With r2SCAN+rVV10, we obtain for the (10-11) surface of YGa2 in P6/mmm an E_surf of 1.30 J m-2. Calculations on MgZr(BO3)2 in R-3 with r²SCAN yield a D_calc of 3.91 g/cm^3, an energy above the convex hull of competing phases of 16 meV per atom and an E_coh of 6.72 eV atom⁻¹.